First-principles data

Zr2Nb3Si4 (Pnma) | r2SCAN meta-GGA | theoretical density: 6.34 g/cm3 | energy above the convex hull of competing phases: 11 meV per atom | crystal binding energy relative to isolated atoms: 6.40 eV/atom | DOS at EF: 0.37 per eV per atom
CaMnTc2O6 (R3) | r2SCAN meta-GGA | theoretical density: 5.64 g/cm3 | energy above the convex hull of competing phases: 52 meV per atom | crystal binding energy relative to isolated atoms: 5.55 eV/atom